r²SCAN ΔSCF on r²SCAN+rVV10 geometries run on aminated monoclinic HfO2(001) slab with 3.8 NH2 and 3.8 OH per nm², both in bridge sites, O atom (bonded to C, and to Hf of the surface; accepting an H bond from N) of intact adsorbed HCOOH, adsorbed at an areal density of 0.95/nm² (remark: its lab check passed, but had no case like this; the surface is metastable, as it has a lower form; at best metastable, as a reacted form is lower; less sure, as electrons probably drifted into a level that the hole pulls down) finished: O 1s core ionization energy (relative to the vacuum level of the surface with no adsorbate, calibrated using one experimental peak) = 537.77 eV, O 1s binding energy shift relative to the substrate peak = 3.06 eV, core-hole screening contribution to the O 1s BE shift relative to the substrate signal = 1.38 eV